Computed values

initially bare monoclinic HfO2(-111), then modified (O replaced by 2 F: 5.3 per nm²), recoil ejection of HfF4 from the surface, kick along the outward normal to the group HfF4 as a whole with ligands that it shared with its neighbours, which has 3 Hf-O, 1 Hf-F and 4 F-Hf bonds to the surface and whose Hf lies 1.86 Å below the highest atom, 1.31 nm² cell at 0 K, one trajectory after a recoil of 15.76 eV by r2SCAN molecular dynamics (remark: may be off, as the trajectory didn't conserve energy well) → polar angle of the HfF3 flight direction upon escape from the surface 30 degrees, lateral kinetic energy of HfF3 as it clears the surface 0.50 eV, KE_rot + KE_vib of HfF3 as it clears the surface 0.76 eV, kinetic energy Ek of the slab as the HfF3 comes free of the surface 2.31 eV, largest substrate-atom displacement u_max at the instant the emitted HfF3 gets clear 2.09 Å